diamond cubic Si, chromium at a substitutional site (CrSi), charge 0, spin 1, about Td symmetry, nucleus: Si with 4 Si at 2.35 to 2.36 Å, 3.87 Å from the atom with the most spin, mean of 12 alike by r2SCAN on HSE06 geometries (remark: may be spin-contaminated) -> atomic spin population (Voronoi partitioning) -0.005 electrons